Within PBEsol on HSE06 geometries, Hf on Al's site next to Sc on Al's site in wurtzite AlN (space group P63mc) (charge -1, spin 1, about Cs symmetry, nucleus: Al with 4 N at 1.87 to 1.92 Å, 4.63 Å from the atom with the most spin) (remark: the isotropic part lacks core polarization) is found to have an isotropic hyperfine parameter a for ²⁷Al of 6.67 MHz and an axial part b of the aluminum-27 hyperfine interaction (A∥ = A_iso + 2b) of 0.25 MHz.
A Mo interstitial in corundum (aluminium oxide) (charge +2, spin 1, about S6 symmetry, nucleus: Al with 6 O at 1.81 to 2.03 Å, 2.88 Å from the atom with the most spin, mean of 6 alike) was studied in HSE06 (remark: the isotropic part lacks core polarization), where its isotropic hyperfine parameter a for ²⁷Al equals 3.44 MHz and its axial part b of the aluminum-27 hyperfine interaction (A∥ = A_iso + 2b) equals 0.72 MHz.